DFT results

Crystal; Symmetry; Case; Method; Result
AuB₃P₃; No. 6; -; GGA-PBE; density of states within about 0.2 eV of the Fermi energy 0.163 states/eV per atom
As₃Ga₅Sb₂; No. 8; ε_biax = -0.75% in the (001) plane; GGA-PBE; cell volume per atom 26.0 Å³/atom